PET-OMat-S (machine-learned potential) gives Ru7Mn3 (P3m1, no. 156) a Hill-averaged shear modulus G_H of 159.5 GPa, an aggregate Young's modulus Y (VRH) of 405.5 GPa, an elastic modulus C11 of 513.6 GPa, an elastic modulus C12 of 176.0 GPa, an elastic modulus C13 of 188.1 GPa and an elastic modulus C33 of 527.4 GPa.
PET-OMat-S (machine-learned potential) gives Hf4TiMo (Amm2) a wavenumber of the lowest-lying optical phonon at the Brillouin zone centre (negative if imaginary) of 51.97 cm-1.
DFT-HSE06 predicts that Ag5Se2Cl (C2/m, no. 12) (biaxially strained by +1.6% in the (001) plane) has a volume per atom of 22.9 Å³ per atom.
PET-OMAD-S (machine-learned potential) gives BaAg2 (P6/mmm, no. 191) an enthalpy of formation of -0.21 eV atom⁻¹.